DFT results

α-In$_2$Se$_3$-type monolayer of Ga$_2$S$_2$Se (S-Ga-Se-Ga-S from the bottom), in a form that is polar, but stacked as AbBaC, on the polar form's lattice; r²SCAN+rVV10 (remark: not checked against measurements); energy relative to the polar form 0.59 meV per 5-atom cell
α-In$_2$Se$_3$-type monolayer of In$_2$SeTe$_2$ (Te-In-Se-In-Te from the bottom), in a form with sixfold metals and the middle anion off-centre, on its own relaxed lattice; r²SCAN+rVV10 (remark: not checked against measurements); energy relative to the polar form 95.60 meV per 5-atom cell
monolayer α-In$_2$Se$_3$-type Al$_2$SSe$_2$ whose planes run S, Al, Se, Al, Se from the bottom, also polar but AbBaC-stacked, fixed at the polar form's lattice parameter, the polar form having its fourfold metal underneath; GGA-PBEsol (remark: not checked against measurements); energy relative to the polar form -3.69 meV per 5-atom cell